Q: What does PBEsol give for In substituting for Au in Pt2Au2Cu3 in P-1 (1 in 8)?
A: The DOS near E_F (about ±0.4 eV) is 0.425 states/eV per atom.